Simulation summary

Q: What does r2SCAN with HSE06 band edges give for a lithium interstitial (Liᵢ) in zinc-blende GeSi (with the pure elements as reservoirs) (remark: a lower state may be missing; not checked against measurements)?
A: The formation energy with Fermi level in mid gap is 0.08 eV and the most stable charge with Fermi level in mid gap is 1 e.

Task: estimate the r2SCAN with HSE06 band edges result for Ga on Al's site in wurtzite AlN (space group P63mc) (with the pure elements as reservoirs) (remark: not checked against measurements).
Answer: formation energy with Fermi level in mid gap 2.00 eV and most stable charge with Fermi level in mid gap 0.00 e